r²SCAN on r²SCAN+rVV10 geometries predicts that a free-standing (100) film of 6 cation layers cut from cubic (Fm-3m) HfO2 (with 1 H2O taken up on each face per 25 Å² cell) (remark: not checked against measurements) has an energy of the crystal that it was cut from relative to the bulk monoclinic (P21/c) phase of 233.2 meV per cation. DFT (PBEsol) predicts that the band of the Si-O stretch of OH bonded to Si (the higher in wavenumber of 2 such; 2 modes per cell) at the reacting site before the step O-H* + O-Hf(C5H5)(NMe2)2* → (O)2Hf(C5H5)(NMe2)* + HNMe2 (earlier: HfCp(NMe2)3 binds at O-H and loses NMe2 as HNMe2) on a-SiO2 with 4.1 surface OH sites per nm² (slab model with a cell area of 1.5 nm²) (remark: such values missed their lab check in r2SCAN+rVV10; one small patch, and a learned potential made the glass) has a harmonic wavenumber (intensity-weighted mean) of 989 cm-1.